Calculated properties

compound & case & functional & remark & result \\
\hline
C2H4* → CH2CH* + H* on Al/Sc-terminated Al3Sc(111) & - & rev-vdW-DF2 & not checked against measurements & ΔE of reaction with adsorbates at infinite separation 0.20 eV \\
dissociation of adsorbed Hf(N(CH3)2)2 into adsorbed Hf(N(CH3)2) and N(CH3)2 on Hf/N-terminated HfN(100) & - & rev-vdW-DF2 & the program warned about an electronic state & transition-state Hf–N bond length for the bond being broken 3.35 Å; TS imaginary mode frequency with a frozen slab (absolute value) 88 cm^-1; net Bader charge of the adsorbate at the transition state -0.64 e; ZPE difference between transition state and initial state -0.04 eV \\
gas-phase reaction PH2(NEtMe) → PH + HNEtMe & - & r2SCAN-D4//PBE0-D3(BJ) & not checked against measurements & ΔrH(298 K) 198.6 kJ mol⁻¹ \\
InGaZnO4 (amorphous, quench rate = 3 K/ps) & O atom (bonded to 2 Ga and 1 Zn; 2.80 Å from the defect) at an O vacancy (charge +2; the missing O was bonded to 2 In and 1 Ga; nearest metals In at 2.5 Å, In at 2.6 Å, Ga at 2.6 Å, Ga at 3.2 Å and Zn at 3.2 Å) & LAK on r2SCAN geometries & such values missed their lab check; a learned potential made the glass & oxygen-17 quadrupolar coupling C_Q 4.98 MHz \\